Calculated properties

KTlCl2 (space group P4/mmm), neutral Cu interstitial, 32-atom cell, from the pure elements by SevenNet-l3i5 (machine-learned potential) -> defect formation enthalpy ΔH_f 1.06 eV
trigonal TaHf2Se4Te2 (space group P3m1), neutral selenium vacancy defect (VSe) (site 2 of 4), 36-atom cell, from the pure elements by r2SCAN+D3(BJ) -> defect formation enthalpy ΔH_f 4.34 eV
monoclinic In6PAs2Sb3 (space group Cm), neutral indium vacancy defect (VIn) (site 4 of 6), 24-atom cell, from the pure elements by r2SCAN+D3(BJ) (remark: doubtful) -> defect formation enthalpy ΔH_f 3.38 eV
MgHfPtZn (space group F-43m), neutral Hf-on-Mg antisite, 32-atom cell, from the pure elements by DFT-PBEsol -> defect formation enthalpy ΔH_f 0.19 eV
trigonal Pt5S5Se4Te (space group P3m1), neutral platinum on the selenium site (PtSe) (site 3 of 4), 45-atom cell, from the pure elements by HSE06+D3(BJ) (remark: doubtful: it includes the strain energy of another functional's geometry) -> defect formation enthalpy ΔH_f 1.15 eV
trigonal AlAgZr (space group P31m), neutral silver vacancy defect (VAg) (next to 6 Al and 3 Zr), 27-atom cell, from the pure elements by DFT-PBEsol -> defect formation enthalpy ΔH_f 1.15 eV
hexagonal NiPt3 (space group P-6m2), neutral platinum vacancy defect (VPt) (next to 3 Ni and 9 Pt), 36-atom cell, Pt-rich by hybrid DFT (HSE06) (remark: doubtful: it includes the strain energy of another functional's geometry) -> defect formation enthalpy ΔH_f 1.22 eV
orthorhombic Mg3CaO4 (space group Pmmm), neutral oxygen vacancy defect (VO) (site 3 of 3), 32-atom cell, from the pure elements by hybrid DFT (HSE06) -> defect formation enthalpy ΔH_f 6.79 eV